| formula | symmetry | case | functional | remark | result |
|---|---|---|---|---|---|
| hcp Ru | P63/mmc | Co substituting for Ru, 4.17% Co | GGA-PBE | - | spin polarisation of the electronic states near the Fermi level 0.08 %; total spin moment ms of the cell 0.272 Bohr magnetons |
| PtNiCu2 | Cm | (010) surface, 4.0 Å film | BLYP | doubtful | spin polarisation of the electronic states near the Fermi level -44.09 % |